Simulation summary

DFT-r2SCAN predicts that Ga$_2$Ir$_2$MgSc in P$\bar{3}$m1, No. 164 has a zz component of the Ir electric-field-gradient tensor in its principal axis system of 18.8 ×10²¹ V/m², a η$_Q$(Ir) of 0.00, an absolute value of eQV_zz/h at the iridium nucleus of 371 MHz and a frequency of the uppermost Ir NQR line of 186 MHz. DFT-r2SCAN gives CuSr$_2$Si in Amm2, No. 38 a ρ × λ (worst axis) of 141 ×10⁻¹⁶ Ω m². DFT-r2SCAN gives Pd$_5$S$_2$ in C2/c, No. 15 a lowest bulk plasmon energy of 18.78 eV. DFT-r2SCAN predicts that SrAl2O(BO3)2 in R-3c (at 300 K) has a phonon thermal conductivity along the a axis of 3.4 W/mK, a κ$_L$,b of 3.4 W/mK and a κ$_L$,c of 2.7 W/mK. r²SCAN+rVV10 gives I41md TaP(001) on P4/nmm BaHfN2(001) a shortest film–substrate distance of 3.18 Å and a dipole potential step across the interface of 2.29 eV. DFT-r2SCAN predicts that IrSr$_4$Ba in C2/c, No. 15 has an absolute value of eQV_zz/h at the iridium nucleus of 94.5 MHz and a frequency of the uppermost Ir NQR line of 49.7 MHz. DFT-r2SCAN gives Pt2CuSn in I4/mmm a zz component of the Pt electric-field-gradient tensor in its principal axis system of 12.3 ×10²¹ V/m² and a η$_Q$(Pt) of 0.00. r²SCAN+rVV10 with HSE06 band edges gives tetragonal AlInAs$_2$(001) [zincblende (100)] on top of hexagonal Li$_3$N(10$\bar{1}$0) (remark: this method missed its lab check) a valence band discontinuity ΔE$_v$ (positive if higher in AlInAs$_2$) of 0.14 eV and a conduction band discontinuity ΔE$_c$ (positive if higher in AlInAs$_2$) of -0.46 eV.